rhombohedral Y2ScAlO6(11-20) [R-3, #148], 10.9 Å thick film by PBEsol -> mean NN distance 1.972 angstrom, film thickness t from the outermost nuclear positions 9.928 angstrom, shortest interatomic contact 1.824 angstrom
wurtzite ZnS [P63mc], (10-10) surface, 9.8 Å film by optB86b-vdW -> electron affinity (EA) 3.84 eV [experiment: ZnS (cubic, F-43m): electron affinity = 3.9 eV (298 K)]